Simulation summary

- In-Ga-Zn oxide (amorphous, 5:1:6 metal atomic ratio), Zn atom (bonded to 5 O at 2.01 to 2.17 Å), pristine structure from quench run 4: r2SCAN with semicore states (remark: such values missed their lab check; a learned potential made the glass) quadrupole coupling C_Q of ⁶⁷Zn 18.6 MHz
- 3C-silicon carbide (space group F-43m), lanthanum incorporated on the silicon sublattice: G0W0 from r2SCAN + r2SCAN relaxation energies (remark: less sure for a partly filled d or f shell; not converged with the cell's size; not checked against measurements) transition level above valence band (0/-1) 1.58 eV